Simulation summary

Crystal & Case & Functional & Remark & Result \\
\hline
Ga2O3 (amorphous) & O atom (bonded to 4 Ga at 1.85 to 2.16 Å), defect-free, quenched sample 5 & r2SCAN with semicore states & such values missed their lab check; a learned potential made the glass; the sign means little, as η is near 1 & C_Q (e²qQ/h) of ¹⁷O 2.33 MHz \\
amorphous oxide with a metal composition of In:Ga:Zn = 3:1:1 & O atom (bonded to 3 In and 1 Zn; 3.14 Å from the defect) at an O vacancy (charge +2; the missing O was bonded to 2 In and 1 Ga; nearest metals Ga at 1.8 Å, In at 2.0 Å, In at 2.5 Å, In at 3.4 Å and Zn at 3.5 Å) & HSE06 on r2SCAN geometries & such values missed their lab check; a learned potential made the glass; includes a lasting rearrangement of the glass; the sign means little, as η is near 1 & C_Q (e²qQ/h) of ¹⁷O -2.85 MHz \\
non-crystalline In-Ga oxide of metal composition In:Ga = 1:5 & O atom (bonded to 3 Ga; 1.93 Å from the defect) at an O vacancy (charge 0; the missing O was bonded to 2 In and 2 Ga; nearest metals Ga at 1.0 Å, Ga at 2.2 Å, In at 2.2 Å, In at 2.8 Å and Ga at 3.2 Å) & HSE06 on r2SCAN geometries & such values missed their lab check; a learned potential made the glass & C_Q (e²qQ/h) of ¹⁷O 5.86 MHz \\
amorphous In-Ga oxide (In:Ga = 3:1) & O atom (bonded to 3 In; to 4 In without the defect; 2.81 Å from the defect) at an O vacancy holding one H (charge -1; as H on metal; the missing O was bonded to 4 In; nearest metals In at 2.0 Å, In at 2.3 Å, In at 2.3 Å, In at 2.3 Å and In at 3.6 Å) & r²SCAN & such values missed their lab check; a learned potential made the glass; it may ionize in a larger cell; metals trap two of the electrons, and in HSE06 such forms are almost never as stable as charge +1 & C_Q (e²qQ/h) of ¹⁷O 3.04 MHz; asymmetry parameter η of the electric field gradient tensor 0.27 \\
a-InGaZnO4 (cooling rate 3 K/ps) & O atom (bonded to 1 In and 2 Ga; 2.68 Å from the defect) at interstitial H (charge +1; as a hydroxyl; nearest metals Ga at 2.2 Å, Zn at 2.4 Å, Zn at 2.4 Å, Zn at 2.5 Å and In at 2.7 Å) & r²SCAN & such values missed their lab check; a learned potential made the glass & C_Q (e²qQ/h) of ¹⁷O 5.71 MHz; asymmetry parameter η of the electric field gradient tensor 0.18 \\
amorphous oxide with a metal composition of In:Ga:Zn = 10:1:1 & O atom (bonded to 4 In at 2.09 to 2.25 Å), defect-free, quenched sample 7 & r2SCAN with semicore states & such values missed their lab check; a learned potential made the glass & C_Q (e²qQ/h) of ¹⁷O -3.65 MHz \\
non-crystalline Ga-Zn oxide of metal composition Ga:Zn = 1:5 & O atom (bonded to 4 Zn at 1.96 to 2.06 Å) (the higher in coupling of 2 such), defect-free, quenched sample 5 & r2SCAN with semicore states & such values missed their lab check; a learned potential made the glass & C_Q (e²qQ/h) of ¹⁷O 2.58 MHz \\
amorphous In-Zn oxide (In:Zn = 1:2) & O atom (bonded to 1 In and 3 Zn at 1.99 to 2.30 Å), defect-free, quenched sample 6 & LAK on r2SCAN geometries & such values missed their lab check; a learned potential made the glass & C_Q (e²qQ/h) of ¹⁷O -1.98 MHz \\